Simulation summary

formula; case; method; remark; h_C above the clean-surface top atomic plane [Å]; minimum C–Ta interatomic distance [Å]; minimum C–N interatomic distance [Å]; C Bader charge [e]
subsurface C_i at the N-terminated ε-TaN(10-11) surface; 1.2 C atoms/nm², lowest-energy site 2.15–4.3 Å below the surface; rev-vdW-DF2; metastable, as a structure with a displaced host atom lies lower; -3.85; 2.02; 2.39; -1.26